First-principles data

Calculations on orthorhombic Rh3ScZr2 (Immm, orthorhombic) (on the lattice of Zr2TiRh3) with DFT (r2SCAN) yield a mean distance to the nearest neighbour of 2.682 Å and a mean distance from the Sc site to its 8 nearest neighbours of 2.686 Å.
Calculations on tetragonal Al4CuMnNi2 (P4/mmm, tetragonal) with DFT-PBEsol yield a formation energy of -0.44 eV/atom.
With DFT-PBEsol, we obtain for cubic Fe7Ni (Fm-3m, cubic) (remark: not the ground state; doubtful) a volume of 10.3 Å³/atom.
Calculations on rhombohedral zinc metastannate (R32, rhombohedral) with SevenNet-l3i5 (machine-learned potential) yield a shear modulus (Hill average) of 48.49 GPa, a Young's modulus (Hill average) of 131.4 GPa, an elastic constant C11 of 241.3 GPa, an elastic constant C12 of 136.3 GPa, an elastic constant C13 of 95.25 GPa and an elastic constant C33 of 227.9 GPa.
Calculations on cubic PdZnZr2 (Fm-3m, cubic) with rev-vdW-DF2 yield a density of states within about 0.2 eV of the Fermi level of 1.390 states/eV per atom and a mean Fermi velocity of 2.748 10⁵ m/s.
Calculations on monoclinic CaI4Sn (C2/m, monoclinic) with vdW-DF-cx yield a volume of 40.1 Å³/atom.
Calculations on Ca2MnO4 (I4/mmm) with DFT (LDA) (remark: not the ground state) yield a density of states within about 0.2 eV of the Fermi level of 0.261 states/eV per atom, a spin polarisation near the Fermi level of 91.19 % and a largest spin moment on one atom of 2.488 μB. Measurements on Ca2MnO4 (I4/mmm) find an ordered moment of 2 μB (tetragonal, for Mn, 4.2 K).
With hybrid DFT (HSE06), we obtain for tetragonal Ba2Br2FH (P-4m2, tetragonal) a volume of 25.6 Å³/atom.